Computed values

Compound	Symmetry	Theory	Result
monoclinic Ca<sub>2</sub>N<sub>2</sub>F	C2/c, #15	r2SCAN	root-mean-square displacement of Ca along one axis at 298 K 0.089 Å; root-mean-square displacement of N along one axis at 298 K 0.091 Å; root-mean-square displacement of F along one axis at 298 K 0.113 Å
orthorhombic Zn(NH<sub>3</sub>)CO<sub>3</sub>	Pna2<sub>1</sub>, #33	r2SCAN+rVV10	root-mean-square displacement of Zn along one axis at 298 K 0.143 Å; root-mean-square displacement of C along one axis at 298 K 0.130 Å; root-mean-square displacement of O along one axis at 298 K 0.158 Å; root-mean-square displacement of N along one axis at 298 K 0.164 Å; root-mean-square displacement of H along one axis at 298 K 0.236 Å
Ba4Au3Si20	Pm-3n	r2SCAN	root-mean-square displacement of Ba along one axis at 298 K 0.117 Å; root-mean-square displacement of Au along one axis at 298 K 0.082 Å; root-mean-square displacement of Si along one axis at 298 K 0.082 Å
tetragonal CaGa<sub>2</sub>Al<sub>2</sub>	I4/mmm, #139	r2SCAN	root-mean-square displacement of Ca along one axis at 298 K 0.106 Å; root-mean-square displacement of Ga along one axis at 298 K 0.094 Å; root-mean-square displacement of Al along one axis at 298 K 0.096 Å
Ti4C3N	R-3m	r2SCAN	root-mean-square displacement of Ti along one axis at 298 K 0.051 Å; root-mean-square displacement of C along one axis at 298 K 0.056 Å; root-mean-square displacement of N along one axis at 298 K 0.058 Å
tetragonal Sr<sub>3</sub>SiO<sub>5</sub>	P4/ncc, #130	r2SCAN	root-mean-square displacement of Sr along one axis at 298 K 0.087 Å; root-mean-square displacement of Si along one axis at 298 K 0.070 Å; root-mean-square displacement of O along one axis at 298 K 0.104 Å
monoclinic Fe<sub>3</sub>Ga<sub>4</sub>	C2/m, #12	r2SCAN	root-mean-square displacement of Fe along one axis at 298 K 0.073 Å; root-mean-square displacement of Ga along one axis at 298 K 0.092 Å
monoclinic Cu<sub>2</sub>GeSe<sub>3</sub>	Cc, #9	r2SCAN	root-mean-square displacement of Cu along one axis at 298 K 0.130 Å; root-mean-square displacement of Ge along one axis at 298 K 0.098 Å; root-mean-square displacement of Se along one axis at 298 K 0.102 Å
D022 TaPd3	I4/mmm	r2SCAN	root-mean-square displacement of Ta along one axis at 298 K 0.061 Å; root-mean-square displacement of Pd along one axis at 298 K 0.064 Å
tetragonal NiAlCrO<sub>4</sub>	P4<sub>1</sub>, #76	r2SCAN+U	root-mean-square displacement of Ni along one axis at 298 K 0.067 Å; root-mean-square displacement of Al along one axis at 298 K 0.061 Å; root-mean-square displacement of Cr along one axis at 298 K 0.056 Å; root-mean-square displacement of O along one axis at 298 K 0.066 Å
rhombohedral YOF	-	r2SCAN	root-mean-square displacement of Y along one axis at 298 K 0.063 Å; root-mean-square displacement of O along one axis at 298 K 0.074 Å; root-mean-square displacement of F along one axis at 298 K 0.088 Å
Na4VO4(OH)	Pnma	r2SCAN	root-mean-square displacement of Na along one axis at 298 K 0.134 Å; root-mean-square displacement of V along one axis at 298 K 0.088 Å; root-mean-square displacement of O along one axis at 298 K 0.124 Å; root-mean-square displacement of H along one axis at 298 K 0.195 Å
trigonal Ho<sub>2</sub>O<sub>2</sub>(CN<sub>2</sub>)	P-3m1, #164	r2SCAN	root-mean-square displacement of Ho along one axis at 298 K 0.068 Å; root-mean-square displacement of C along one axis at 298 K 0.083 Å; root-mean-square displacement of O along one axis at 298 K 0.077 Å; root-mean-square displacement of N along one axis at 298 K 0.098 Å
tetragonal Ba<sub>2</sub>AgPtO<sub>6</sub>	I4/m, #87	r2SCAN	root-mean-square displacement of Ag along one axis at 298 K 0.083 Å; root-mean-square displacement of Ba along one axis at 298 K 0.099 Å; root-mean-square displacement of Pt along one axis at 298 K 0.070 Å; root-mean-square displacement of O along one axis at 298 K 0.114 Å
CaFeSn2O6	P42/nmc	r2SCAN+U	root-mean-square displacement of Ca along one axis at 298 K 0.094 Å; root-mean-square displacement of Fe along one axis at 298 K 0.080 Å; root-mean-square displacement of Sn along one axis at 298 K 0.055 Å; root-mean-square displacement of O along one axis at 298 K 0.082 Å
orthorhombic Sc<sub>3</sub>Co<sub>2</sub>Si<sub>3</sub>	Cmcm, #63	r2SCAN	root-mean-square displacement of Sc along one axis at 298 K 0.074 Å; root-mean-square displacement of Co along one axis at 298 K 0.070 Å; root-mean-square displacement of Si along one axis at 298 K 0.070 Å
orthorhombic Rh<sub>2</sub>S<sub>3</sub>	Pbcn, #60	r2SCAN	root-mean-square displacement of Rh along one axis at 298 K 0.056 Å; root-mean-square displacement of S along one axis at 298 K 0.062 Å
Ca3MoN3	Cmcm	r2SCAN	root-mean-square displacement of Ca along one axis at 298 K 0.081 Å; root-mean-square displacement of Mo along one axis at 298 K 0.065 Å; root-mean-square displacement of N along one axis at 298 K 0.086 Å
Sr4SnS5	I4	r2SCAN+rVV10	root-mean-square displacement of Sr along one axis at 298 K 0.098 Å; root-mean-square displacement of Sn along one axis at 298 K 0.126 Å; root-mean-square displacement of S along one axis at 298 K 0.103 Å
orthorhombic HfAu<sub>3</sub>	Pmmn, #59	r2SCAN	root-mean-square displacement of Hf along one axis at 298 K 0.076 Å; root-mean-square displacement of Au along one axis at 298 K 0.083 Å
Cs2NaBi	P63/mmc	r2SCAN+rVV10	root-mean-square displacement of Cs along one axis at 298 K 0.180 Å; root-mean-square displacement of Na along one axis at 298 K 0.191 Å; root-mean-square displacement of Bi along one axis at 298 K 0.150 Å
pyrite-type OsSe<sub>2</sub>	-	r2SCAN	root-mean-square displacement of Os along one axis at 298 K 0.048 Å; root-mean-square displacement of Se along one axis at 298 K 0.054 Å
cubic Fe<sub>12</sub>CoGe<sub>3</sub>	Pm-3m, #221	r2SCAN	root-mean-square displacement of Fe along one axis at 298 K 0.082 Å; root-mean-square displacement of Co along one axis at 298 K 0.082 Å; root-mean-square displacement of Ge along one axis at 298 K 0.094 Å
ZnBeSe2	Pmn21	r2SCAN	root-mean-square displacement of Zn along one axis at 298 K 0.102 Å; root-mean-square displacement of Be along one axis at 298 K 0.098 Å; root-mean-square displacement of Se along one axis at 298 K 0.084 Å
Cs3Fe2Br9	P63/mmc	r2SCAN+U+rVV10	root-mean-square displacement of Cs along one axis at 298 K 0.165 Å; root-mean-square displacement of Fe along one axis at 298 K 0.139 Å; root-mean-square displacement of Br along one axis at 298 K 0.153 Å
orthorhombic V<sub>2</sub>O<sub>3</sub>F	Amm2, #38	r2SCAN+U	root-mean-square displacement of V along one axis at 298 K 0.061 Å; root-mean-square displacement of O along one axis at 298 K 0.074 Å; root-mean-square displacement of F along one axis at 298 K 0.084 Å
Heusler Rh2CuSn	Fm-3m	r2SCAN	root-mean-square displacement of Rh along one axis at 298 K 0.071 Å; root-mean-square displacement of Cu along one axis at 298 K 0.076 Å; root-mean-square displacement of Sn along one axis at 298 K 0.068 Å
triclinic TaSbF<sub>10</sub>	P-1, #2	r2SCAN+rVV10	root-mean-square displacement of Ta along one axis at 298 K 0.116 Å; root-mean-square displacement of Sb along one axis at 298 K 0.113 Å; root-mean-square displacement of F along one axis at 298 K 0.158 Å
monoclinic BaAgScSe<sub>3</sub>	P2<sub>1</sub>/m, #11	r2SCAN+rVV10	root-mean-square displacement of Ag along one axis at 298 K 0.131 Å; root-mean-square displacement of Ba along one axis at 298 K 0.107 Å; root-mean-square displacement of Sc along one axis at 298 K 0.097 Å; root-mean-square displacement of Se along one axis at 298 K 0.098 Å
β-Cu<sub>2</sub>HgI<sub>4</sub>	-	r2SCAN+rVV10	root-mean-square displacement of Cu along one axis at 298 K 0.172 Å; root-mean-square displacement of Hg along one axis at 298 K 0.177 Å; root-mean-square displacement of I along one axis at 298 K 0.145 Å
monoclinic Sr<sub>2</sub>MnTaO<sub>6</sub>	P2<sub>1</sub>/c, #14	r2SCAN+U	root-mean-square displacement of Sr along one axis at 298 K 0.086 Å; root-mean-square displacement of Mn along one axis at 298 K 0.061 Å; root-mean-square displacement of Ta along one axis at 298 K 0.055 Å; root-mean-square displacement of O along one axis at 298 K 0.091 Å
orthorhombic CuMnVO<sub>4</sub>	Cmcm, #63	r2SCAN+U	root-mean-square displacement of Cu along one axis at 298 K 0.181 Å; root-mean-square displacement of Mn along one axis at 298 K 0.086 Å; root-mean-square displacement of V along one axis at 298 K 0.073 Å; root-mean-square displacement of O along one axis at 298 K 0.095 Å